Computed values

second transition state in the aqueous cleavage of the Si-Sb bond of SiH2(OH)-SbH2 (a cluster model of antimony-doped silicon) by F⁻ with NH4⁺, 3 further explicit waters, etchant at 1 mol/L, its parts already together, associative path; at this point: Si-Sb breaks by ωB97M-V/SMD//B3LYP-D4 -> Wiberg bond order between the central Si and the leaving Sb 0.17, IAO net charge q(Si) of the central atom 1.39 e, intrinsic atomic orbital (IAO) charge of the departing antimony -0.53 e